| crystal | space group | system | functional | remark | WF [eV] | expt. |
|---|---|---|---|---|---|---|
| Fe3Co | Pmma | (100) surface, 7.9 Å film | DFT (LDA) | - | 4.87 | - |
| heazlewoodite (nickel subsulphide) | - | (10-11)-oriented surface, film thickness 4.1 Å | DFT-PBE | - | 4.66 | - |
| Ni3Sn2Bi2 | C2/m | (001)-oriented surface, film thickness 15.6 Å | DFT (LDA) | - | 4.43 | - |
| Hf4Al2CN | P-3m1 | (11-20)-oriented surface, film thickness 6.4 Å | DFT-PBE | - | 3.27 | - |
| silicon(IV) oxide | - | slab model of the (110) surface, t ≈ 9 Å, outermost O atoms replaced with S | DFT-PBEsol | - | 3.93 | - |
| TiGeS2Se2 | - | two-dimensional (2D) nanosheet | DFT-PBEsol | doubtful | 5.88 | - |
| HfTaSe4 | P2/m | two-dimensional (2D) nanosheet, 2 ML | PBE+D3(BJ) | - | 4.83 | - |
| NbW2S3Se3 | Cm | two-dimensional (2D) nanosheet, 1 layer thick | DFT (LDA) | - | 5.74 | - |
| TaNbSe3 | P21/m | (010) surface, 6.9 Å film | DFT-PBE | - | 4.77 | - |
| fcc aluminium | - | (311)-oriented surface, film thickness 10.9 Å | DFT-PBEsol | - | 4.30 | Al (Fm-3m): work function 4.1 eV (typical value) |
| Te | P3121 | (0001) surface, 8.0 Å film | HSEsol | - | 4.93 | Te (hexagonal, P3121): work function 4.95 eV |
| WMoC | P21212 | (001) surface, 18.1 Å film | DFT-PBEsol | - | 4.42 | - |